Calculations on Pd3 Zn1 (No. 139) with r2SCAN meta-GGA yield a net magnetization of 0.00 μ_B/atom.
Calculations on Co1 Na2 O6 Te1 (No. 146) with r2SCAN+U yield a maximum on-site magnetic moment of 0.97 μB, a magnetization of 0.00 T and an energy advantage of parallel spin alignment over the best alternative arrangement of -1 meV per magnetic atom.
With r2SCAN+D4, we obtain for Al1 Br1 I2 (No. 12) a calculated electronic band gap of 3.89 eV.
Calculations on B1 Be7 P3 (No. 160) with r2SCAN meta-GGA yield a net magnetization of 0.00 μ_B/atom.